Calculated properties

Compound	Case	Method	Remark	Mean bond length in cation layer 1 (counted from the surface, mean of both faces) [Å]	Mean bond length in cation layer 2 (counted from the surface, mean of both faces) [Å]	Mean bond length in cation layer 3 (counted from the surface, mean of both faces) [Å]
Pbcn ZrO<sub>2</sub> (100) slab in vacuum (6 cation layers)	Miller indices referred to a 5.0 × 5.6 × 5.2 Å cell, NH substituted for O, 1 per 29 Å² surface cell on each side	r2SCAN+rVV10	not checked against measurements; the Pbcn crystal isn't quite a minimum; it may have no barrier to the lower form; only metastable	2.072	2.151	2.113